First-principles data

| compound | symmetry | case | functional | result |
|---|---|---|---|---|
| InSbSeTe2 | R-3m | - | HSE06+D3 | unit cell dimension a 4.176 Å; c-axis lattice parameter 59.80 Å; crystallographic density Dx 6.296 g/cc; average nearest-neighbor distance 2.913 Å; avg. interlayer spacing 9.967 Å |
| BaPdAg2Ga4 | R-3m | - | optB88-vdW | mean density of states in a window of roughly ±0.4 eV centred on EF 0.408 states/eV per atom |
| spinel ZnGa2O4 | Fd-3m | Re substituting for Ga, 6.25% Re | mBEEF | calculated largest gap near EF 2.374 eV; calculated E_LUMO − E_HOMO 0.000 eV |
| CaFeNiSi2 | I-4m2 | - | DFT-r2SCAN | mean density of states in a window of roughly ±0.4 eV centred on EF 0.488 states/eV per atom |